First-principles data

Tl3Al3P3SbAs2 (#157) was studied in DFT-PBEsol, where its ΔE_mix vs. P3m1 TlAlPAs and P3m1 TlAlPSb equals -3.132 meV per atom.

Tl4Al4P4SbAs3 (#156) was studied in DFT (r2SCAN), where its ΔE_mix vs. P3m1 TlAlPAs and P3m1 TlAlPSb equals 5.103 meV per atom.